DFT results

Crystal  Space group  System  Theory  Remark  Result
fluorinated monoclinic ZrO₂(1̄11) surface at a F coverage of 18.0 nm⁻²  -  reaction Zr(N2H4)2* + 4 F* → Zr vacancy + ZrF4(N2H4)2(g) at a top Zr atom (originally bonded to 6 F; already out on the surface, 6.4 Å from its lattice site), for a reconstructed variant of the surface, lateral cell area 1.33 nm²  rev-vdW-DF2//r²SCAN+rVV10  not checked against measurements; includes a rearrangement of the surface; the surface has many rebuilt forms, and lower ones may exist; the surface is metastable, as it has a lower form  desorption energy of the etch product 2.99 eV
α-cristobalite SiO2(101) with 4.9 single silanols per nm²  -  etch step (*CH2)2(*O)SiF + HF(g) + NH3(g) → (*CH2)(*O)SiF2 + *CH3 + NH3(g) (HF breaking the Si-C back bond, with NH3 as the proton's relay; CH2 in place of two of the site's O neighbours), 1.63 nm² cell  r²SCAN+rVV10  not checked against measurements; a proton is already shared or passed in the adsorbed state  co-adsorption energy of both molecules before reaction (negative if bound) -1.62 eV
intermediate in the aqueous cleavage of the B-O bond of B(OH)F-OSi(OH)3 (a cluster model of borosilicate glass) by HO2⁻ (keeping its O-O bond)  -  3 further explicit waters, etchant at 1 mol/L, associative path; at this point: adduct  B3LYP-D4/C-PCM  -  B-O distance (bond to the leaving group) 1.447 Å
ferroelectric Pca2_1 Hf₀.₅Zr₀.₅O₂(001) film sandwiched between Ti-terminated TiN(111) electrodes under short-circuit conditions  -  8 cation planes thick, ordered alloy, rock-salt TiN strained to fit the film, abrupt single-domain model, polarization counted from cubic fluorite, polarized from bottom to top, with one O vacancy between cation planes 2 and 3 from the bottom, on a site that is threefold in the bulk, one per 79 Å², neutral cell  r²SCAN+rVV10  not checked against measurements; the film became distorted at an interface  distance from the emptied site to the nearest Zr (after relaxation) 2.19 Å; distance from the emptied site to the nearest O (after relaxation) 2.33 Å; distance from the emptied site to the nearest Hf (after relaxation) 1.87 Å
GaN(0001), with three F for every four top Ga atoms, after adsorbing 7.6 HF per nm²  -  1.05 nm² cell  r²SCAN+rVV10  a rebuilt layer, which a real surface needn't reach; from a provisional projection; the polar slab has an unscreened field  mean ICOHP of the intact back bonds to F, N before the modification (surface Ga bonded to 1 F of the added atoms) -5.23 eV; mean ICOHP of the intact back bonds to F, N after the modification (surface Ga bonded to 1 F of the added atoms) -5.13 eV
RhAl (rhodium aluminide)  Pm3̄m  Ni on the Al site (Ni_Al)  optB86b-vdW on r²SCAN geometries  not checked against measurements  solution energy (against bulk Ni and bulk Al) 1.59 eV
β-Ga2O3  C2/m  Hf on Ga's site next to Mg on Ga's site, charge +1, spin 1/2, on the Ga site with 6 O at a mean 2.00 Å and the Ga site with 6 O at a mean 2.00 Å, about C1 symmetry, nucleus: Mg with 6 O at 1.98 to 2.12 Å, part of the defect, 2.12 Å from the atom with the most spin  DD-PBE0 on HSE06 geometries  -  net spin on the atom (in its Voronoi cell) -0.003 electrons
AlN (space group P63mc) doped with 1.3×10²¹ cm⁻³ C (2.78% of the Al sublattice)  -  dopants neutral and periodically arranged, cell fixed at undoped r2SCAN, Wyckoff site symmetry m, no SOC  r2SCAN  not checked against measurements  share of the conduction band edge on C 12 %; spin splitting of the conduction band edge (minority minus majority) 0.067 eV
unpassivated germanium (100) in the p(2×2) tilted-dimer structure  -  F atom (bonded to Ge of the surface; F-surface Ge 1.77 Å) of reacted SF4 (split into F2S (on Ge) and 2 × F (on Ge)), at a coverage of 0.78/nm²  r²SCAN on r²SCAN+rVV10 geometries  other products may be lower  Bader charge of F (ground state) -0.73 e; Bader charge of F (with the core hole, counting its charge) -0.01 e; adsorbate's gain of Bader electrons with the core hole (which overstates the charge transfer) 0.27
interstitial F at the Al₃Sc(111)/O-terminated α-quartz SiO₂(0001) interface  -  area per solute 0.87 nm², supercell with 3:4 surface cells, rotation angle 30°, in-plane strains in SiO₂ of 1.7% and 1.7%  r2SCAN  this method missed its lab check; an idealized interface, with no sites tried inside the SiO2; the partner has distorted; a lower structure may exist; on the faces it's nearly two separate defects; the conductor would break within itself first; the fracture surfaces are metastable; the bare oxygen-rich face may have a lower form  Rice-Wang change in the work of separation per solute atom (negative if embrittling) (solute on the Al3Sc fracture surface) 0.11 eV; change in the work of separation per area (solute on the Al3Sc fracture surface) 0.02 J/m²
amorphous Ga-Zn-O with Ga:Zn = 2:1  -  O atom (bonded to 2 Ga and 2 Zn; 2.85 Å from the defect) at an O vacancy (charge 0; the missing O was bonded to 2 Ga and 1 Zn; nearest metals Ga at 1.5 Å, Ga at 1.6 Å, Zn at 2.4 Å, Zn at 3.1 Å and Ga at 3.2 Å)  HSE06 on r²SCAN geometries  such values missed their lab check; a learned potential made the glass  quadrupole coupling C_Q of ¹⁷O -2.97 MHz
IrO2  P42/mnm  Ar trapped at a vacancy of O, Ar next to 3 Ir and 6 O, including the vacancy's formation, Ar taken from Ar gas, removed O referred to the pure element  r2SCAN  not checked against measurements  solution energy (without zero-point energy) 8.45 eV; solution energy (with zero-point energy) 8.51 eV
diamond(111) bearing one H atom on each of its top C atoms  -  etch step (*C)3CH + CF3(g) → (*C)3C• + CHF3(g) (CF3• taking H), 0.88 nm² slab model  HSE06-D3(BJ)//r²SCAN+rVV10 with a ωB97M-V cluster correction  r2SCAN+rVV10 missed its lab check on barriers; semilocal DFT tends to lower or remove radicals' barriers  activation barrier (from the adsorbed state) 0.38 eV; transition-state energy (relative to the separated reactants) 0.23 eV; reverse barrier (from the adsorbed products) 0.74 eV; overall barrier (largest rise from any state to a later one, desorption included) 0.38 eV
Y-P co-doped m-Hf₀.₅Zr₀.₅O₂ (P21/c), 6.25 cat% Y and 6.25 cat% P  -  fully relaxed, single Hf₁₄Zr₁₄Y₂P₂O₆₄ SQS  HSE06  not checked against measurements  mean optical permittivity 4.20
substitutional fluorine impurity (F_O) in amorphous InGaZnO₄ prepared by melt quenching at 3 K/ps  -  original local environment of the O site: 1 Ga at 1.88 Å, 2 Zn at 2.02 and 2.10 Å, 1 In at 2.29 Å  HISS  a learned potential made the glass; not checked against measurements; one site in one model  Fermi level, counted upwards from the conduction band minimum, at which the ion takes two electrons and parts into a neutral O vacancy and a distant ion (charge +1) 0.63 eV
C_O point defect close to the interface of amorphous Al₂O₃ on amorphous InGaZn₄O₇  -  6.6 Å into the a-InGaZn₄O₇ from interface 1  TASK  one site in one model; a nearby site is lower; a lower state of another sort isn't counted; includes a wider rearrangement of the stack; an unsure charge correction; the same calculation in HSE06 missed its lab check  transition level above valence band of amorphous InGaZn4O7 (+6/+4) 1.02 eV
aqueous cleavage of the Si-P bond in SiH₂(OH)-PH₂ (cluster model of phosphorus-doped silicon) by NH₂O⁻  -  3 additional explicit water molecules, 1 M etchant, associative mechanism  r²SCAN-D4/SMD//B3LYP-D4  this method missed its lab check  Gibbs energy of the reactant complex relative to the separated reactants (25 °C) -22.5 kJ/mol; Gibbs energy of the first transition state relative to the separated reactants (Si-O forms, 25 °C) 10.3 kJ/mol; Gibbs energy of the first intermediate relative to the separated reactants (adduct, 25 °C) -10.1 kJ/mol; Gibbs energy of the second transition state relative to the separated reactants (Si-P breaks, 25 °C) 6.5 kJ/mol; Gibbs energy of the second intermediate relative to the separated reactants (with the bond broken and a new group on the center, 25 °C) -19.5 kJ/mol; Gibbs energy of the third transition state relative to the separated reactants (H transfer, 25 °C) -25.6 kJ/mol
aqueous cleavage of the In-O bond of In(OH)2(H2O)-OZn(OH)(H2O)2 (a cluster model of an oxide of In, Ga, Zn or Sn, such as IGZO or ITO) by water  -  microsolvated by 3 additional waters, hydrolysis in pure water  ωB97M-V/SMD//B3LYP-D4  this method missed its lab check; the metal has fewer neighbors than in many solids, so may react far more easily than its film; the metal may hold too few waters; ωB97M-V's barriers on metals are below measured ones; forms with a further bridge, which can be much lower, were left out  Gibbs energy barrier at 25 °C (largest rise from the reactants or any minimum reached first) 31.5 kJ/mol; log10 of the Eyring rate per bond in s⁻¹ (25 °C, in pure water) 7.3
amorphous In-Ga-O with In:Ga = 1:2  -  H atom (neighbours Ga at 1.57 Å (which has 3 O); nearest O at 2.39 and 2.50 Å) at interstitial H (charge -1; as H on metal; nearest metals Ga at 1.6 Å, Ga at 2.2 Å, Ga at 2.6 Å, In at 2.8 Å and Ga at 3.1 Å)  HSE06 on r²SCAN geometries  such values missed their lab check, which had only other elements; a learned potential made the glass; usually not the lowest form at this charge  quadrupole coupling C_Q of ²H 0.075 MHz; field-gradient asymmetry η 0.22
the gas-phase protolysis SiCl2(CH3)(N(CH3)2) + HCl → SiCl3N(CH3)2 + CH4  -  -  ωB97M-V//ωB97X-D3(BJ)  -  Eckart tunneling factor at the highest transition state (100 °C) 1.2; Eckart tunneling factor at the highest transition state (200 °C) 1.1; Eckart tunneling factor at the highest transition state (300 °C) 1.1; Eckart tunneling factor at the highest transition state (400 °C) 1
amorphous-phase Ru₃₀Al₄₅C₂₅  -  structure obtained by quenching the liquid  PBEsol  some light atoms bonded to each other; not fully relaxed; a learned potential made the glass  density 5.89 g/cm³
Cu₃Sn  Pmmn  (100) cleavage, D0a structure in the b < c < a setting, cleavage between atomic planes 1.35 Å apart, asymmetric terminations, Cu+Sn on one face and Cu on the other  r2SCAN  -  density of broken bonds 58.6 per nm²; longitudinal elastic stiffness along the plane's normal 184 GPa
reaction NiCp(NO)* → Ni(NO)* + (Cp)* on Al-terminated NiAl(100)  -  -  optB88-vdW//rev-vdW-DF2  the same calculation in rev-vdW-DF2 missed its lab check; an adsorbate's ring lies on the surface, and has nearly left its metal; it probably has a faster way to split; no saddle, and the path may rise further  energy of the proposed path's top above the adsorbed reactant 0.21 eV
Fe adatom on Cu(100)  -  no reaction with the surface  r²SCAN+rVV10  this method missed its lab check  binding energy against the free atom (positive if bound) 3.17 eV